Computed values

Q: What does r2SCAN with spin-orbit coupling give for rhombohedral InAlSb₂ (indium aluminum antimonide) in R3m?
A: The r²SCAN valence-band split-off gap Δ_so is 0.683 eV, the r2SCAN spin splitting at the valence band maximum is 0.000 meV, the coefficient of the k-linear term in the valence-band-edge spin splitting calculated with r2SCAN is 0.01 eV Å, the proportion of Rashba-type spin texture at the VB edge calculated with r²SCAN is 0.00 % and the r²SCAN spin-splitting energy ΔE at the CBM is 0.000 meV.